Simulation summary

DFT (r2SCAN) predicts that a neutral O vacancy defect in a sheet of H2 O2 Zn1 (vs. pure elements, 35 atoms/cell) (remark: doubtful: it includes the strain energy of another functional's geometry) has a formation energy of 3.69 eV.
PET-MAD-S 1.6 (machine-learned potential) predicts that a neutral N vacancy defect (next to 3 Ga and 1 In) in ordered In0.5Ga0.5N (space group P3m1, trigonal) (vs. pure elements, 36 atoms/cell) has a formation energy of 2.09 eV.
PBE+D3(BJ) predicts that a neutral Ga vacancy defect (site 3 of 4) in As3 Ga2 In1 (space group P1, triclinic) (vs. pure elements, 24 atoms/cell) (remark: doubtful: it includes the strain energy of another functional's geometry) has a formation energy of 2.43 eV.
rev-vdW-DF2 predicts that neutral Te on the Bi site (site 1 of 3) in Bi3 Ge1 Sb1 Te7 (space group P3m1, trigonal) (vs. pure elements, 36 atoms/cell) has a formation energy of 1.25 eV.
DFT-LDA predicts that a neutral In vacancy (site 5 of 6) in In4As3Sb (space group Cm) (32-atom cell, from the pure elements) (remark: doubtful: it includes the strain energy of another functional's geometry) has a formation energy of 2.89 eV.
PET-MAD-S 1.6+D3(BJ) (machine-learned potential) predicts that a neutral Se vacancy in cubic Na3SbSe4 (space group I-43m) (32-atom cell, from the pure elements) has a formation energy of 0.83 eV.
LAK predicts that neutral interstitial N in Ge5 N8 Zr1 (space group R-3m, rhombohedral) (vs. pure elements, 28 atoms/cell) (remark: doubtful: it includes the strain energy of another functional's geometry) has a formation energy of 3.82 eV.
DFT-LDA predicts that a neutral Ag vacancy defect in anti-CdI2-type silver(I) oxide (O-rich environment, 27 atoms per supercell) has a formation energy of 1.29 eV.